Computed values

4H-SiC in P63mc, Ca migration by the interstitial mechanism, path: the lowest for long-range travel within one plane, charge +2
functional: HSE06
remark: a rival form or path lies close; not checked against measurements
activation volume for migration (positive when the barrier increases with pressure): 4.9 Å3
∂E<sub>m</sub>/∂ε<sub>biax</sub> in the (001) plane, tensile strain positive: 37 meV/%
lowest (signed) strain coefficient of the migration energy among orientations, under uniaxial tension along [100]: 12 meV/%
highest change in migration barrier per unit tensile strain over all orientations, uniaxial stress along [100]: 16 meV/%